Simulation summary

YZrCoNiAl (Pmm2), m/n superlattice, m = 1, n = 1 by PET-OMat-S (machine-learned potential) => bulk modulus 110 GPa
FeRhPt (I4mm) by LDA (remark: not the ground state) => density of states within about 0.4 eV of the Fermi level 1.283 states/eV per atom, spin polarisation near the Fermi level 17.50 %, largest spin moment on one atom 2.245 μB, magnetocrystalline anisotropy (positive for an easy axis) 0.268 meV/atom, magnetocrystalline anisotropy per volume (positive for an easy axis) 3.319 MJ/m³, orbital moment of the most magnetic element 0.073 μB